Compound; System; Functional; Remark; Infrared intensity I⊥ (per cell, field perpendicular to the surface plane) [km/mol]
hydroxylated α-Al₂O₃(0001) (15.3 bridging OH/nm²); "band of the bend of OH bonded to two Al and Hf (mixed with the bend of OH bonded to two Al; the lower in wavenumber of 2 such; 2 modes per cell) at the reacting site before the step O-H* + (O)2HfCl2* → (O)3HfCl* + HCl (earlier: HfCl4 binds at O-H and loses Cl as HCl, then the grafted group loses Cl as HCl to another O-H), cell area 1.4 nm²"; r²SCAN+rVV10; not checked against measurements; 14